Computed values

clean AlN(10-10), N atom (in C6H18N3Ti; bonded to 2 C and Ti) of the adsorbed product of the step Ti(NMe2)4 → Ti(NMe2)3* + NMe2*, 1.08 nm⁻² coverage / r²SCAN+rVV10 (remark: the product may have lower forms) / minimum bond distance r_min(N–C) 1.44 Å / longest N–C bond 1.45 Å / bond distance R(N–Ti) 1.93 Å / z coordinate relative to the highest non-hydrogen atom of the slab without adsorbate 3.4 Å
clean monoclinic ZrO2(-111) surface, N atom (bonded to 2 C and Si) of intact adsorbed SiH3(NiPr2), 0.75 nm⁻² coverage / r²SCAN+rVV10 / minimum bond distance r_min(N–C) 1.49 Å / longest N–C bond 1.50 Å / bond distance R(N–Si) 1.76 Å / z coordinate relative to the highest non-hydrogen atom of the slab without adsorbate 1.8 Å
hydroxyl-terminated MgO(111) with 13.1 bridging OH groups per square nanometer, N atom (bonded to 2 C and Hf) of intact adsorbed Hf(NMe2)4, 1.09 nm⁻² coverage / r²SCAN+rVV10 / minimum bond distance r_min(N–C) 1.44 Å / longest N–C bond 1.45 Å / bond distance R(N–Hf) 2.08 Å / z coordinate relative to the highest non-hydrogen atom of the slab without adsorbate 4.8 Å